Task: estimate the LDA (VWN) result for WRh2Cu (I4/mmm).
Answer: near-Fermi-level density of states (DOS, window half-width ≈ 0.4 eV) 0.508 states/eV per atom

Task: estimate the DFT (LDA) result for CuCd₅ (#123).
Answer: near-Fermi-level density of states (DOS, window half-width ≈ 0.4 eV) 0.357 states/eV per atom